Formula, System, Functional, Remark, Result
clean tungsten (110) surface, "reaction Mo(NtBu)2(NMe2)2 → Mo(NtBu)(NMe2)2* + NtBu* (Mo(NtBu)2(NMe2)2 = bis(tert-butylimido)bis(dimethylamido)molybdenum) at a full inhibitor layer of butanethiol (bound by BuSH → C4H9S* + ½ H2; 6.1 per nm²), less one molecule per cell,, at a gas pressure of 10 Pa, in a 1.48 nm² simulation cell", transition-state theory on optB88-vdW//r2SCAN+rVV10, "not checked against measurements; a surface atom is drawn up, over an unknown barrier; from a constrained structure, not a true saddle; its electronic state is in doubt; the final products' energy is unknown; the reference layer relaxed to a lower form; with estimated vibrations", "log10 of the net rate per site in s⁻¹, ignoring competing reactions (150 °C) -84.7; log10 of the net rate per site in s⁻¹, ignoring competing reactions (250 °C) -69.8; log10 of the net rate per site in s⁻¹, ignoring competing reactions (350 °C) -59.6"
"aminated monoclinic HfO2(001), with 3.8 bridging NH2 and 3.8 bridging OH per nm²", "reaction Ru(EtCp)2 → Ru(EtCp)* + EtCp* (Ru(EtCp)2 = bis(ethylcyclopentadienyl)ruthenium), 1.06 nm² cell, gas at 10 Pa", transition-state theory on HSE06-D3(BJ)//r2SCAN+rVV10, "r2SCAN+rVV10 missed its lab check on sticking probabilities; a lower path may exist; crowded by its periodic images; the product can fall back, so it assumes a further step that takes 1 s; the slab has a lower form; with estimated vibrations", "log10 of the net rate per site in s⁻¹, ignoring competing reactions (150 °C) -34.5; log10 of the net rate per site in s⁻¹, ignoring competing reactions (250 °C) -30.5; log10 of the net rate per site in s⁻¹, ignoring competing reactions (350 °C) -27.8; log10 of the net rate per site in s⁻¹, ignoring competing reactions (450 °C) -25.8"
clean copper (111) surface, "reaction [C6H6N]* + Hf(MeCp)2Me2 → Me* + [C6H6N]Hf(MeCp)2Me (Hf(MeCp)2Me2 = dimethylbis(methylcyclopentadienyl)hafnium) at a full inhibitor layer of aniline (bound by aniline → C6H6N* + ½ H2; 5.4 per nm²), less one molecule per cell,, at a gas pressure of 10 Pa, in a 1.48 nm² simulation cell", transition-state theory on optB88-vdW//r2SCAN+rVV10, "not checked against measurements; a higher saddle may lie on the way; a lower path may exist; a surface atom is drawn up, over an unknown barrier; an inhibitor lifts off the surface, over an unknown barrier; an unconfirmed saddle; with estimated vibrations", "log10 of the net rate per site in s⁻¹, ignoring competing reactions (150 °C) -18.6; log10 of the net rate per site in s⁻¹, ignoring competing reactions (250 °C) -14.7; log10 of the net rate per site in s⁻¹, ignoring competing reactions (350 °C) -12.6"
clean TiN(100), "reaction [C4H9S]* + TiBr4 → Br* + [C4H9S]TiBr3 at a full inhibitor layer of butanethiol (bound by BuSH → C4H9S* + ½ H2; 5.6 per nm²), less one molecule per cell,, at a gas pressure of 10 Pa, in a 1.78 nm² simulation cell", transition-state theory on optB88-vdW//r2SCAN+rVV10, "not checked against measurements; from a constrained structure, not a true saddle; in the adsorbed product the ligand only bridges to the surface; other bonds change too; the reference layer relaxed to a lower form; with estimated vibrations", "log10 of the net rate per site in s⁻¹, ignoring competing reactions (250 °C) -16.4; log10 of the net rate per site in s⁻¹, ignoring competing reactions (400 °C) -13.0; log10 of the net rate per site in s⁻¹, ignoring competing reactions (550 °C) -10.8"
clean cobalt (0001) surface, "reaction CoCp(CO)2 → Co(CO)2* + C5H5* (CoCp(CO)2 = dicarbonyl(cyclopentadienyl)cobalt) at a full inhibitor layer of butanethiol (bound by BuSH → C4H9S* + ½ H2; 6.1 per nm²), at a gas pressure of 10 Pa, in a 1.47 nm² simulation cell", transition-state theory on optB88-vdW//r2SCAN+rVV10, "not checked against measurements; from a constrained structure, not a true saddle; the final products' energy is unknown; the inhibitors move aside, over an unknown barrier; the top may be a constrained point on the way into the layer; with estimated vibrations", "log10 of the net rate per site in s⁻¹, ignoring competing reactions (150 °C) -46.0; log10 of the net rate per site in s⁻¹, ignoring competing reactions (250 °C) -37.4; log10 of the net rate per site in s⁻¹, ignoring competing reactions (350 °C) -31.6"
a-MoO3 surface (4.1 OH nm⁻²) representing the native oxide of molybdenum, "reaction O-[C4H12NSi]* + MoO2Cl2 → O-MoOCl2(O[C4H12NSi])* at a full inhibitor layer of bis(dimethylamino)dimethylsilane (bound by SiMe2(NMe2)2 + H* → SiC4H12N* + C2H7N; 2.0 per nm²), at a gas pressure of 10 Pa, in a 1.46 nm² simulation cell", transition-state theory on rev-vdW-DF2//r2SCAN+rVV10, "not checked against measurements; one patch of a glass that a learned potential made; the product can fall back, so it assumes a further step that takes 1 s; with estimated vibrations", "log10 of the net rate per site in s⁻¹, ignoring competing reactions (250 °C) -10.9; log10 of the net rate per site in s⁻¹, ignoring competing reactions (400 °C) -11.1; log10 of the net rate per site in s⁻¹, ignoring competing reactions (550 °C) -11.6"
OH-terminated amorphous SiO2 (4.1 OH nm⁻²), "reaction O-H* + Ru(EtCp)2 → O-Ru(EtCp)* + EtCpH (Ru(EtCp)2 = bis(ethylcyclopentadienyl)ruthenium) at a full inhibitor layer of phenylphosphonic acid (bound by PhPO3H2 + OH* → PC6H6O3* + H2O; 3.4 per nm²), at a gas pressure of 10 Pa, in a 1.45 nm² simulation cell", transition-state theory on rev-vdW-DF2//r2SCAN+rVV10, "not checked against measurements; a structure isn't fully relaxed; from a constrained structure, not a true saddle; one patch of a glass that a learned potential made; the final products' energy is unknown; the slab has a lower form; with estimated vibrations", "log10 of the net rate per site in s⁻¹, ignoring competing reactions (150 °C) -118.1; log10 of the net rate per site in s⁻¹, ignoring competing reactions (250 °C) -96.2; log10 of the net rate per site in s⁻¹, ignoring competing reactions (350 °C) -81.2"
"Si(100)-(2×1), with one H on each dimer atom, carrying the product of Mo(cht)(CO)3 → Mo(cht)(CO)2* + CO", "reaction Mo(cht)(CO)2* + H2 → MoH(CO)2(cht·H)* (and then MoC9H10O2 leaves to the gas), 1.18 nm² cell, gas at 10 Pa", transition-state theory on HSE06-D3(BJ)//r2SCAN+rVV10, not checked against measurements; an upper limit; with estimated vibrations, "log10 of the net rate per site in s⁻¹, ignoring competing reactions (150 °C) -11.1; log10 of the net rate per site in s⁻¹, ignoring competing reactions (250 °C) -8.3; log10 of the net rate per site in s⁻¹, ignoring competing reactions (350 °C) -6.3; log10 of the net rate per site in s⁻¹, ignoring competing reactions (450 °C) -4.9"
bare Ru(0001), "reaction [C8H17O3P]H* + RuO4 → [C8H17O3P]ORuO2(OH)* at a full inhibitor layer of octylphosphonic acid (bound by OctPO3H2 → PC8H18O3* + ½ H2; 5.7 per nm²), 1.57 nm² cell, gas at 10 Pa", transition-state theory on optB88-vdW//r2SCAN+rVV10, not checked against measurements; with estimated vibrations, "log10 of the net rate per site in s⁻¹, ignoring competing reactions (150 °C) -6.6; log10 of the net rate per site in s⁻¹, ignoring competing reactions (250 °C) -5.4; log10 of the net rate per site in s⁻¹, ignoring competing reactions (350 °C) -4.7"
clean molybdenum (110) surface, "reaction C4H10O3P* → C4H10O2P* + O* at a full inhibitor layer of butylphosphonic acid (bound by BuPO3H2 → PC4H10O3* + ½ H2; 5.9 per nm²), lateral cell area: 1.54 nm²", transition-state theory on rev-vdW-DF2//r2SCAN+rVV10, "r2SCAN+rVV10 missed its lab check on layers' densities and losses; a structure isn't fully relaxed; faster ways of decomposing weren't searched; other bonds change too; the product can fall back, so it assumes a further step that takes 1 s; the products may lie far above their lowest places; with estimated vibrations", "log10 of the net rate per site in s⁻¹, ignoring competing reactions (250 °C) -0.5; log10 of the net rate per site in s⁻¹, ignoring competing reactions (350 °C) 0.1; log10 of the net rate per site in s⁻¹, ignoring competing reactions (450 °C) 0.1"
OH-terminated amorphous Al2O3 (7.2 OH nm⁻²), "reaction [C7H5O2]* + MoCl5 → Cl* + [C7H5O2]MoCl4* at a full inhibitor layer of benzoic acid (bound by PhCOOH + OH* → C7H5O2* + H2O; 4.5 per nm²), at a gas pressure of 10 Pa, in a 1.11 nm² simulation cell", transition-state theory on rev-vdW-DF2//r2SCAN+rVV10, "not checked against measurements; from a constrained structure, not a true saddle; one patch of a glass that a learned potential made; the final products' energy is unknown; the slab has a lower form; with estimated vibrations", "log10 of the net rate per site in s⁻¹, ignoring competing reactions (250 °C) -37.6; log10 of the net rate per site in s⁻¹, ignoring competing reactions (400 °C) -29.7; log10 of the net rate per site in s⁻¹, ignoring competing reactions (550 °C) -24.7"